First-principles data

- Dy5Tl3 (#193): DFT-r2SCAN ε″ (interband, 0.5 eV) 44, ε″ (interband, 0.75 eV) 32, ε″ (interband, 1 eV) 23, ε″ (interband, 1.25 eV) 21, ε″ (interband, 1.5 eV) 23, ε″ (interband, 2 eV) 19
- YbInBr3 (Cmcm): r2SCAN+rVV10 effective mass of holes in the c direction 44 m0, a-axis hole mass mh,a 46 m0
- Tl2Sc2SnSe6 (#12): r2SCAN+rVV10 Sn 5p orbital occupancy per atom 2.0, Se 4p orbital occupancy per atom 4.6, DOS-weighted average of E − E_VBM over occupied Se 4p states -2.46 eV
- PdPt3In (#62): DFT-r2SCAN CIELAB lightness 83, CIE a* -1, CIELAB b* 1, metric chroma C*ab 2